Calculated properties

graphite (C) (P63/mmc)
functional: r2SCAN+rVV10
energy per atom referenced to form 1 in space group R-3m: 2.49 meV atom⁻¹